Zr4Ga2As3S3 (Cmm2) by DFT (PBE) -> net magnetic moment μ 0.00 Bohr magnetons per atom
monoclinic Co3Mn7O16 (Pm, No. 6) by r2SCAN+U -> net magnetic moment μ 0.54 Bohr magnetons per atom
tetragonal SrAg2Se2 (I4/mmm, No. 139) by HSEsol -> net magnetic moment μ 0.00 Bohr magnetons per atom
hexagonal Na2Ag4Se2S (P-6m2, No. 187) by DFT (r2SCAN) -> net magnetic moment μ 0.00 Bohr magnetons per atom
trigonal KZnAlAs2 (P3m1, No. 156) by r2SCAN+rVV10 -> net magnetic moment μ 0.00 Bohr magnetons per atom
monoclinic CuPdF4 (P2_1, No. 4) by r2SCANh -> net magnetic moment μ 0.00 Bohr magnetons per atom
Na2CoS2 (P42/nmc) by r2SCAN+rVV10 -> net magnetic moment μ 0.00 Bohr magnetons per atom
Co3V2O9 (P-1) by DFT (r2SCAN) -> net magnetic moment μ 0.00 Bohr magnetons per atom
orthorhombic PbPoS3 (Pnma, No. 62) by r2SCAN+rVV10 -> net magnetic moment μ 0.00 Bohr magnetons per atom
LiNdSe2 (I41/amd) by r2SCAN+rVV10 (remark: 4f moments left out) -> net magnetic moment μ 0.00 Bohr magnetons per atom
CaMgTe2 (Pna21) by DFT (PBE) -> net magnetic moment μ 0.00 Bohr magnetons per atom
trigonal Ni3Si2O5(OH)4 (P31m, No. 157) by r2SCAN+U+rVV10 (remark: the magnetic order is undecided) -> net magnetic moment μ 0.33 Bohr magnetons per atom
tetragonal Li5CaEuBi3 (I4mm, No. 107) by r2SCAN+rVV10 -> net magnetic moment μ 0.00 Bohr magnetons per atom
rhombohedral Cs2Pd3Tl5 (R-3m, No. 166) by DFT (r2SCAN) -> net magnetic moment μ 0.00 Bohr magnetons per atom
rhombohedral CaThSi2Se6 (R3, No. 146) by rev-vdW-DF2 -> net magnetic moment μ 0.00 Bohr magnetons per atom
Ti2RuCuP2 (P-4m2) by r2SCAN+rVV10 -> net magnetic moment μ 0.00 Bohr magnetons per atom
orthorhombic RbNiO2 (Cmcm, No. 63) by r2SCAN+rVV10 (remark: the magnetic order is undecided) -> net magnetic moment μ 0.00 Bohr magnetons per atom
tetragonal LiBaVS4 (P4/nbm, No. 125) by DFT (PBE) -> net magnetic moment μ 0.00 Bohr magnetons per atom
hexagonal RbNdBeO3 (P6_3/mmc, No. 194) by DFT (r2SCAN) (remark: 4f moments left out) -> net magnetic moment μ 0.00 Bohr magnetons per atom
monoclinic WIBr2 (Cc, No. 9) by r2SCAN+U -> net magnetic moment μ 0.00 Bohr magnetons per atom
Mn4Co4BP3 (Pmn21) by DFT (r2SCAN) -> net magnetic moment μ 1.18 Bohr magnetons per atom
Na2CrO4 (Cmcm) by r2SCAN+U -> net magnetic moment μ 0.00 Bohr magnetons per atom
ThHfIr2 (P21/m) by DFT (r2SCAN) -> net magnetic moment μ 0.00 Bohr magnetons per atom
Na3LaO3 (Pm-3m) by DFT (r2SCAN) -> net magnetic moment μ 0.00 Bohr magnetons per atom
MgZn2AsP (P3m1) by r2SCANh -> net magnetic moment μ 0.00 Bohr magnetons per atom
SrLu2O4 (Cmcm) by r2SCAN+U -> net magnetic moment μ 0.00 Bohr magnetons per atom
tetragonal Tl2Cu2TiS4 (P4_2/mcm, No. 132) by DFT (r2SCAN) -> net magnetic moment μ 0.00 Bohr magnetons per atom
trigonal Y4GeTe4 (P-3m1, No. 164) by r2SCAN+rVV10 -> net magnetic moment μ 0.00 Bohr magnetons per atom
cubic LiCoH3 (Pm-3m, No. 221) by DFT (r2SCAN) -> net magnetic moment μ 0.20 Bohr magnetons per atom
rhombohedral K2Mg4Cd13 (R3m, No. 160) by DFT (r2SCAN) -> net magnetic moment μ 0.00 Bohr magnetons per atom
MgZrN2 (Fd-3m) by DFT (r2SCAN) -> net magnetic moment μ 0.00 Bohr magnetons per atom
hexagonal LiNiB (P6_222, No. 180) by DFT (r2SCAN) -> net magnetic moment μ 0.00 Bohr magnetons per atom